DFT results

## cubic W in Im-3m, ledge along [01-1] characteristic of vicinal planes tilted towards (111) from the (211) face, 1 ML high, unreconstructed
LDA on rescaled PBEsol geometries results
remark: not checked against measurements; not converged with the slab's thickness or the k-mesh; not resolved from the numerical error
step-step repulsion coefficient A (in an energy per length of A/w² for terraces of width w): -458 meV Å